Computed values

We ran rev-vdW-DF2 on Ga$_4$NP$_2$As [R3m] (under 6 GPa) and found that its N(E) within ~0.2 eV of E$_F$ is 0.054 states/eV per atom.

We ran r2SCAN on TiNb$_3$C$_3$ [R3m] and found that its N(E) within ~0.2 eV of E$_F$ is 0.546 states/eV per atom.

When Ba$_2$PtAu [Amm2] (under 1.5 GPa) is calculated with r2SCAN, the N(E) within ~0.2 eV of E$_F$ is 0.539 states/eV per atom and the Fermi-surface average of v$_F$ is 5.285 10⁵ m/s.

We ran HSEsol on TiAgAl$_2$ [P4mm] and found that its N(E) within ~0.2 eV of E$_F$ is 0.383 states/eV per atom and its Fermi-surface average of v$_F$ is 5.472 10⁵ m/s.

When RuCu$_2$ [I4/mmm] is calculated with rSCAN, the N(E) within ~0.2 eV of E$_F$ is 0.771 states/eV per atom and the Fermi-surface average of v$_F$ is 4.374 10⁵ m/s.

When CaCd$_2$Ag$_2$ [I4/mmm] (fixed CaAu$_2$Ag$_2$ cell) is calculated with HSEsol+SOC, the N(E) within ~0.2 eV of E$_F$ is 0.394 states/eV per atom.

We ran PBEsol on ScTiAuGa [P4mm] (fixed ScTiIrGa cell) and found that its N(E) within ~0.2 eV of E$_F$ is 0.882 states/eV per atom, its Fermi-surface average of v$_F$ is 2.929 10⁵ m/s, its free-carrier plasma energy averaged over all directions is 3.962 eV, its Drude plasma frequency for light polarized in the basal plane is 4.267 eV, its c-axis Drude plasma frequency is 3.268 eV and its ρ$_{0λ}$ averaged over transport directions is 11.41 10⁻¹⁶ Ω m².

When Tl$_4$As$_3$Bi [P$\bar{4}$3m] is calculated with PBEsol+D3(BJ), the N(E) within ~0.2 eV of E$_F$ is 0.123 states/eV per atom.